Computed values

| crystal | functional | remark | standard deviation over sites of the lowest single-hop barrier (charge +1, H moves among the metals) [eV] | standard deviation over sites of the lowest single-hop barrier (charge +1, from H on metal to a hydroxyl) [eV] |
|---|---|---|---|---|
| O vacancy with one H inside, in amorphous InGaO (cation ratio In:Ga = 2:1) | HSE06 | a learned potential made the glass; not checked against measurements; in r2SCAN it would probably ionise first at some sites | 0.66 | 0.35 |